Computed values

| crystal | space group | case | method | remark | result |
|---|---|---|---|---|---|
| trigonal PtCo2Fe3(10-10) surface | P-3m1 | 3.5 Å film | HSE06 hybrid DFT | doubtful: the result may have an error that comes from the set-up or the analysis | largest spin moment on one atom 3.400 μB |
| trigonal Cu3CsS2 | P-3m1 | substitutional Se impurity at the S site, 1 in 12 | r2SCAN+D3(BJ) | - | substitution energy 0.5 eV |
| CuGa4AlO8 | F-43m | neutral Al-on-Ga antisite, 28-atom cell | r2SCAN meta-GGA | - | mean outward shift of the defect site's first shell of neighbours -0.060 Å; largest shift of a host atom 0.072 Å |
| MgHgZn2SeS3 | Cm | - | SevenNet-l3i5 (machine-learned potential) | - | formation energy -0.8 eV per atom |
| orthorhombic Ni5RuTa2 | Cmmm | - | SevenNet-l3i5 (machine-learned potential) | - | bulk modulus 221 GPa |
| tetragonal BeMgSi2As4 | I-4 | substitutional Sn impurity at the Si site (site 2 of 2), 1 in 16 | DFT (PBEsol) | - | substitution energy 0.0 eV |
| rhombohedral AgPdMgSr | R3m | - | SevenNet-l3i5 (machine-learned potential) | - | bulk modulus 35 GPa |
| tetragonal SnReW | I4/mmm | - | SevenNet-l3i5 (machine-learned potential) | - | volume 19 Å³ per atom |